bare TiN(100), Mo(CO)6 adsorbed on a full inhibitor layer of butanoic acid (bound by nPrCOOH → C4H7O2* + ½ H2; 5.6 per nm²), 1.78 nm² cell by optB88-vdW//r2SCAN+rVV10 (remark: not checked against measurements) → non-dissociative adsorption energy (negative if bound) -0.61 eV